Li4TiSe4 [Pnma] by r²SCAN+rVV10 -> net moment 0.00 μB/atom
trigonal CuNiSr [P-3m1] by PBEsol -> net moment 0.00 μB/atom
cubic Ir3Pb3O11 [Pn-3] by r2SCAN -> net moment 0.00 μB/atom
orthorhombic Ge2SiO6 [Pnma] by r²SCAN+rVV10 -> net moment 0.00 μB/atom
Nb16Co16AlGe12Si3 [I-43m] by r2SCAN -> net moment 0.00 μB/atom
KNaInAlF6 [F-43m] by r²SCAN+rVV10 -> net moment 0.00 μB/atom
tetragonal Al7GaCu4Ni4 [P4/mmm] by r2SCAN -> net moment 0.00 μB/atom
hexagonal WTaHf3Si3N [P-6c2] by r2SCAN -> net moment 0.00 μB/atom
ferrous pseudobrookite (Ti2FeO5) by r²SCAN+U -> net moment 0.00 μB/atom
monoclinic Co8TeO32S7 [Pm] by r²SCAN+U -> net moment 0.00 μB/atom
orthorhombic ZrNi2Sb [Pnma] by r2SCAN -> net moment 0.00 μB/atom
Y3PON4 [I4/mcm] by r2SCAN -> net moment 0.00 μB/atom
orthorhombic Th3CeO8 [Pmmm] by r2SCAN -> net moment 0.00 μB/atom
tetragonal MoTaSe [P4/nmm] by optB86b-vdW -> net moment 0.00 μB/atom
In2SbAs [P212121] by r²SCAN+rVV10 -> net moment 0.00 μB/atom
monoclinic NbNa3O4 [C2/m] by r2SCAN -> net moment 0.00 μB/atom
Sr3CuNb2O9 [C2/m] by r²SCAN+U+rVV10 -> net moment 0.00 μB/atom
Ni5PtZn2 [I4/mmm] by BEEF-vdW -> net moment 0.32 μB/atom
rhombohedral Ni3W2Si [R-3m] by r2SCAN -> net moment 0.21 μB/atom
tetragonal Pb3SrLi8Ge4S16 [I-4m2] by r2SCAN -> net moment 0.00 μB/atom
triclinic LaBa3BC25F5 [P1] by r2SCAN -> net moment 0.00 μB/atom
KNbSe2 [R3m] by r²SCAN+rVV10 -> net moment 0.00 μB/atom
Cs5InTa6F36 [P1] by r2SCAN -> net moment 0.00 μB/atom
Cs3LiMgGaAs3 [Aem2] by HSE06+D3 -> net moment 0.00 μB/atom